Computed values

At the PBEsol level, HfTa2C3 in Immm, #71 shows a formation energy of -0.82 eV per atom.
At the HSE06 level, Be2CdZn2Se5 in R3m, #160 (remark: doubtful: it includes the strain energy of another functional's geometry) shows a formation energy of -0.80 eV per atom.
At the r2SCAN+SOC level, Cs4AuCl3 in Pm-3m, #221 shows a formation energy of -1.74 eV per atom.
According to MACE-MPA-0 (machine-learned potential), ordered Hf0.75Zr0.25B in Cm, #8 has a formation energy of -0.74 eV per atom.
At the vdW-DF level, ZrV2S3Se3 in P3m1, #156 (remark: doubtful: it includes the strain energy of another functional's geometry) shows a formation energy of -1.03 eV per atom.
According to RPA@r2SCAN, Sc2AsTe in R-3m, #166 has a formation energy of -1.43 eV per atom.
According to PBEsol, Sc3GaP4 in Pm, #6 has a formation energy of -0.91 eV per atom.
At the PBEsol+SOC level, In7SnPb in P312, #149 (remark: doubtful: it includes the strain energy of another functional's geometry) shows a formation energy of 0.00 eV per atom.
According to r2SCAN-L, Pt2AuCu in P4/mmm has a formation energy of -0.02 eV per atom.
According to mBEEF, RuRh2Pt in I-4m2, #119 has a formation energy of -0.01 eV per atom.
At the PBEsol level, CsRbCa2Bi2 in P4mm, #99 shows a formation energy of -0.74 eV per atom.
According to LDA, Hf2TiAl in Fm-3m, #225 (remark: doubtful) has a formation energy of -0.10 eV per atom.